Simulation summary

| compound | symmetry | case | method | remark | result |
|---|---|---|---|---|---|
| ScHf2Zr4 | R-3m | - | DFT-PBEsol | - | volume 22 Å³/atom |
| Ta3B4 | Immm | - | r2SCAN+rVV10 | - | density of states within about 0.4 eV of the Fermi level 0.258 states/eV per atom |
| C14 Be2W | P6_3/mmc | Zr_W, on 1 of 12 sublattice sites | HISS | - | density of states within about 0.4 eV of the Fermi level 0.204 states/eV per atom |
| ordered K0.5Na0.5CuTe | P-3m1 | (11-20) slab, 8.8 Å thick layer | DFT (LDA) | doubtful: it includes the strain energy of another functional's geometry | surface energy 0.5 J/m2 |
| YZrZn | Cmcm | Hf_Zr, on 1 of 12 sublattice sites | r2SCAN-L | - | density of states within about 0.4 eV of the Fermi level 0.847 states/eV per atom |
| CoNi3Cu2 | Pmn21 | (100) surface, 4.9 Å film | HSE03 | - | density of states within about 0.2 eV of the Fermi level 0.301 states/eV per atom; spin polarisation near the Fermi level 3.16 %; largest spin moment on one atom 2.179 μB |
| AgInSbS4 | Imma | Br_S (next to 1 Ag, 1 In and 2 Sb), on 1 of 16 sublattice sites | DFT-HSE06 | doubtful: the cells may differ in a second way, such as a distortion that only some of them made, so their differences needn't come from the stated change | density of states within about 0.4 eV of the Fermi level 0.171 states/eV per atom |
| Rb2NaZrOF5 | I4mm | (1 0 0) slab, 12.3 Å thick layer | GAM | - | calculated band gap 4.4 eV |
| Na2ZrCl6 | R-3 | nanosheet, N = 2 layers | HSE06+D3(BJ) | doubtful: the result may have an error that comes from the set-up or the analysis | mean electron mass 2.57 m_e |
| In7N2PAs4 | Imm2 | - | MS1 | - | calculated gap between filled and empty levels 0.000 eV |
| Pt2CuAl | P4/mmm | In_Pt, on 1 of 16 sublattice sites | DFT-r2SCAN | - | substitution energy 1.7 eV |
| A15 Nb3Si | - | Co_Nb, on 1 of 24 sublattice sites | SCAN+rVV10 | - | density of states within about 0.4 eV of the Fermi level 0.874 states/eV per atom |
| Zr2AuC | Cmcm | (1 0 0) slab, 4.9 Å thick layer | HISS | - | density of states within about 0.2 eV of the Fermi level 0.387 states/eV per atom |
| RuNiGeSi | P2_1 | (0 0 1) slab, 4.6 Å thick layer | DFT-PBEsol | - | work function 4.6 eV |
| In2ZrSe3 | P2_1/m | S_Se (3-fold site), on 1 of 12 sublattice sites | optB88-vdW | - | substitution energy -0.6 eV |
| SiCN2 | Pmn2_1 | - | DFT-PBEsol | - | volume 9 Å³/atom |
| Sc5IrZn4 | P4/mmm | (1 0 1) slab, 12.8 Å thick layer | BEEF-vdW | - | density of states within about 0.2 eV of the Fermi level 0.893 states/eV per atom |
| ordered Cd0.75Zn0.25S | Pm | neutral V_Cd (site 2 of 6), 32-site supercell, all Δμ = 0 relative to the elemental phases | DFT-HSE06 | doubtful: it includes the strain energy of another functional's geometry | defect formation energy 4.9 eV |
| HfTaGa | Ima2 | - | PET-OMat-S (machine-learned potential) | - | bulk modulus 147 GPa |
| HfZr2Se3Te3 | - | sheet | optB88-vdW | - | density of states within about 0.4 eV of the Fermi level 0.194 states/eV per atom |
| Ca2MgHf9N3 | P-3m1 | - | SevenNet-0 (machine-learned potential) | - | transverse speed of sound in a polycrystal 2.598 km/s; elastic Debye temperature 323.2 K |
| Ca3Pd2Au7 | C2/m | - | DFT-PBEsol | doubtful: it relaxed to a cell whose proportions differ from the given one's by over 8% | elastic constant C33 173.1 GPa; elastic constant C44 31.19 GPa; Poisson's ratio (Hill average) 0.344; longitudinal speed of sound in a polycrystal 3.704 km/s; transverse speed of sound in a polycrystal 1.805 km/s; elastic Debye temperature 223.3 K |
| Ba6In4O10TeSe | I4/mmm | - | DFT-r2SCAN | - | mean electron mass 0.21 m_e |
| BaSr3PBr5 | Imm2 | - | DFT-r2SCAN | doubtful: the cell and its end members may not have kept one structure | energy of mixing from Sr4PBr5 and Ba4PBr5 in the C2/m structure -1.591 meV/atom |